Computed values

Q: What does r2SCAN give for Ti3CO [P3m1]?
A: The mass density is 4.92 g/cm^3, the cohesion energy is 6.43 eV per atom and the density of states at the Fermi level is 0.527 per eV per atom.

Task: estimate the r2SCAN+rVV10 result for RbKSe [P4/nmm].
Answer: volume 36 Å³ per atom

Task: estimate the r2SCAN result for F$_6$SiSn [P1].
Answer: volume 14 Å³ per atom

Task: estimate the r2SCAN result for YNiGe2 [Immm].
Answer: volume 18 Å³ per atom